DFT results

compound; theory; work of separation [J/m²]; shortest distance across [Å]; interface dipole [eV]
Pm-3m CsPbF3(100) on Pm-3m BaSnO3(100), fit 2; r2SCAN+rVV10; 1.24; 2.06; -2.76